DFT results

pair of neutral Al and Kr atoms in vacuum, lowest-energy spin-unrestricted solution found by scalar-relativistic r2SCAN → number of excess majority-spin electrons at a distance of 3 Å 1, number of excess majority-spin electrons at a distance of 3.25 Å 1
SiBrCl3 adsorbed on Si-terminated ZrSi2(021) (axes c < a < b) by optB88-vdW//rev-vdW-DF2 (remark: the same calculation in rev-vdW-DF2 missed its lab check) → Ead (negative = bound) -0.51 eV, formation energy relative to HCl(g), SiH4(g), HBr(g) and H2(g) -3.72 eV
the gas-phase dissociation CF3CF=CHF⁻ → CF3CFCF + H⁻, parent molecule: (Z)-1,2,3,3,3-pentafluoropropene by ωB97M-V//ωB97X-D3(BJ) (remark: not checked against measurements; the ion is twisted about the double bond; the ion is at best metastable) → dissociation energy at 0 K 4.18 eV
splitting of MoO(OH)Cl2* into MoOCl2* and OH* on the Mo3Si(110) surface with silicon as the outermost layer by harmonic transition-state theory on r2SCAN+rVV10//rev-vdW-DF2 (remark: the same calculation in rev-vdW-DF2 missed its lab check on barriers) → log10 of the rate constant of the forward reaction in s⁻¹ at 200 °C 8.3, log10 of the rate constant of the forward reaction in s⁻¹ at 300 °C 9.2, log10 of the rate constant of the forward reaction in s⁻¹ at 400 °C 9.8, lg(k_rev/s⁻¹) at 300 °C, site-normalised, unit coverages 8.7
clean (110) surface of tungsten, dicarbonyl(methylcyclopentadienyl)(nitrosyl)molybdenum adsorbed on a full inhibitor layer of butanethiol (bound by BuSH → C4H9* + S* + ½ H2; 2.7 per nm²), less one molecule per cell,, cell footprint 1.48 nm² by transition-state theory on r2SCAN+rVV10 (remark: not checked against measurements; with estimated vibrations) → Ea(molecular desorption, 250 °C) in the Arrhenius rate law 0.91 eV, log10 of the prefactor of molecular desorption in s⁻¹ at 250 °C 17.9, log10 of the molecular desorption rate constant in s⁻¹ at 150 °C 7.0, log10 of the molecular desorption rate constant in s⁻¹ at 250 °C 9.1, log10 of the molecular desorption rate constant in s⁻¹ at 350 °C 10.5
the reaction CHCHCHCHCCHC* + O* → CCHCHCHCCHC* + OH* on Ir(111) by harmonic transition-state theory on rev-vdW-DF2 (remark: this method missed its lab check on barriers) → log10 of the forward rate constant in site⁻¹ s⁻¹ at 200 °C and unit coverages -2.1, log10 of the forward rate constant in site⁻¹ s⁻¹ at 300 °C and unit coverages 0.7, log10 of the forward rate constant in site⁻¹ s⁻¹ at 400 °C and unit coverages 2.6, lg(k_rev/s⁻¹) at 300 °C, site-normalised, unit coverages 1.5
α-Al2O3 (R-3c, rhombohedral), H interstitial defect (H(i)), charge -1, defect conc. 1E20 cm-3, w/o free-carrier scattering by r2SCAN + T-matrix and Boltzmann transport (remark: this method missed its lab check on dopants that give free carriers; the defect's scattering is probably a little low) → in-plane (⊥ c) lattice thermal conductivity at 300 K 33.4 W/(m·K), lattice thermal conductivity along the c axis at 300 K 34.6 W/(m·K)
antipolar orthorhombic Hf0.5Zr0.5O2 (space group Pbca) in which aluminum and cerium substitute for 6.25% and 3.12% of the cations, respectively, and 1.56% of the oxygen sites are left empty to compensate, fully relaxed, single Zr15Hf14Al2CeO63 SQS by DFT-LDA (remark: not checked against measurements) → shortest pseudocubic lattice parameter 4.968 Å, median of the three pseudocubic lattice parameters 5.003 Å, max(apc, bpc, cpc) 5.170 Å
Si, Tc interstitial defect (Tc(i)), charge 0, spin 1/2, about D2d symmetry, nucleus: Si with 4 Si at 2.35 to 2.36 Å, 4.52 Å from the atom with the most spin, mean of 8 alike by DD-PBE0 on HSE06 geometries (remark: sensitive to the k-mesh; the isotropic part lacks core polarization) → isotropic hyperfine interaction with the ²⁹Si nucleus -17.7 MHz, ²⁹Si anisotropic hyperfine parameter b (with A∥ = a + 2b) -0.74 MHz
reaction Ru(EtCp)(dmpd)* + O* → Ru(CH3C(CH)CHC(CH2)CH3)(EtCp)* + OH* on Ru(0001) precovered with 5.0 O per nm², 1.59 nm² cell, dmpd: 2,4-dimethylpentadienyl by harmonic transition-state theory on rev-vdW-DF2 (remark: this method missed its lab check on clean surfaces' barriers; may be too fast, as any rise to the separated fragments isn't counted) → log10 of the forward rate constant in site⁻¹ s⁻¹ at 200 °C and unit coverages 1.5, log10 of the forward rate constant in site⁻¹ s⁻¹ at 300 °C and unit coverages 3.5, log10 of the forward rate constant in site⁻¹ s⁻¹ at 400 °C and unit coverages 4.9
SiO2/Si(111) stack, O atom (bonded to 2 Si at 1.60 to 1.65 Å with an angle of 151°; 3.9 Å from the defect's centre; 0.9 Å into the amorphous SiO2 from the interface) at a Si dangling bond (backed by three Si, a centre of the Pb family) (charge 0; spin moment 1 μB; 0.8 Å into the Si from the interface) in a stack by HSE06 ΔSCF (remark: atoms' shifts narrowly missed their lab check; one small model of the interface; the mean of any spin-split line) → O 1s chemical shift from the average binding energy in the bulk-like region of the amorphous SiO2 in the absence of the defect -0.91 eV
Cl-covered Si(001)-2×1, neutral Al atom on Si's site, 2.36 nm² cell by r2SCAN+rVV10 (remark: this method missed its lab check) → energy change on moving the atom from the ninth to the sixth layer -0.02 eV, segregation energy from the ninth atomic layer to the top atomic layer, with that site's Cl gone to the gas as ½ Cl2 (negative if favourable) 1.50 eV